Calculations on a freestanding (101)-oriented Hf₀.₅Zr₀.₅O₂ thin film 8 cation layers thick, cut from the ferroelectric orthorhombic Pca2_1 phase (polar axis c, Hf and Zr in alternate planes, with 2 × (OH⁻ added on the positive face and H⁺ added on the negative face) per 37 Å² cell) with r2SCAN+rVV10 (remark: not checked against measurements; the bare film is only metastable; it may have no barrier to the lower form; sensitive to the arrangement of H; only metastable) yield a change in ionisation energy from the bare film (from the bulk band edge, mean of both faces) of -1.08 eV.

Calculations on a T-phase (P42/nmc) ZrO₂ (110) film with 6 layers of metal ions and vacuum on both sides (indexed on a 3.6 × 3.6 × 5.2 Å cell, with 3 H2O taken up on each face per 26 Å² cell) with HSE06 on r2SCAN+rVV10 geometries (remark: not checked against measurements; the bare film is only metastable; some molecules are loosely bound and turn easily; sensitive to the arrangement of H) yield a change in ionisation energy from the bare film (from the bulk band edge, mean of both faces) of -1.92 eV.